DFT results

C$_3$Ta$_3$W [P2/m], treated as non-magnetic
functional: DFT-r2SCAN
mass per unit volume: 15.07 g/cm^3
E$_{coh}$: 8.37 eV atom⁻¹
DOS(E$_F$): 0.275 per eV per atom